DFT results

## hexagonal ScAgSn (space group No. 186), Sb substitutional on Sn, 1 out of 12
r2SCAN results
substitution energy: -0.03 eV

## cubic Ag3SO4F (space group No. 215), Cd substitutional on Ag, 1 out of 12
r2SCAN results
remark: doubtful
substitution energy: -0.89 eV

## trigonal Pb3Hf2SnO9 (space group No. 156), S substitutional on O (site 2 of 3), 1 out of 18
MACE-MPA-0+D3(BJ) (machine-learned potential) results
substitution energy: 3.02 eV

## rhombohedral SrCa2Mg9 (space group No. 166), Y substitutional on Ca, 1 out of 8
r2SCAN results
remark: doubtful: it includes the strain energy of another functional's geometry
substitution energy: 0.04 eV

## BH3S (space group Pmc21), Se substituting for S, 1 in 12
r2SCAN+D3(BJ) results
remark: doubtful: the cell isn't fully relaxed
substitution energy: 0.71 eV

## trirutile Ta2VO6, Sb substitutional on Ta, 1 out of 8
r2SCAN results
remark: not the ground state; doubtful
substitution energy: 5.55 eV

## D022 Pd3In, W substitutional on Pd (site 2 of 2), 1 out of 24
PET-OMat-S (machine-learned potential) results
substitution energy: 1.97 eV

## Ti8Al (space group I4/mmm), Ta substituting for Ti (next to 2 Al and 10 Ti), 1 in 24
PBEsol results
substitution energy: 0.17 eV

## CaIrO3-type MgSiO3, Mn substitutional on Si, 1 out of 6
r2SCAN results
substitution energy: 2.43 eV

## tetragonal TiNb4C4 (space group No. 87), O substitutional on C, 1 out of 16
r2SCAN results
substitution energy: -2.07 eV

## tetragonal Cu2CdO4 (space group No. 88), Hg substitutional on Cd, 1 out of 4
PBEsol results
substitution energy: 1.80 eV

## monoclinic TaRu6Al5 (space group No. 12), Au substitutional on Ru (next to 7 Al, 6 Ru and 1 Ta), 1 out of 18
BEEF-vdW results
remark: doubtful: it includes the strain energy of another functional's geometry
substitution energy: 0.26 eV

## monoclinic AgCrTiS4 (space group No. 10), Ni substitutional on Cr, 1 out of 4
r2SCAN+rVV10 results
substitution energy: 1.99 eV

## tetragonal Rb2CrH5 (space group No. 123), Ni substitutional on Cr, 1 out of 4
PBEsol results
remark: not the ground state
substitution energy: -0.92 eV

## cubic Hf2MoPt (space group No. 225), Ag substitutional on Pt, 1 out of 8
PBEsol results
substitution energy: 2.44 eV

## delafossite AgInO2 (space group No. 166), Li substitutional on In, 1 out of 7
r2SCAN results
substitution energy: 2.60 eV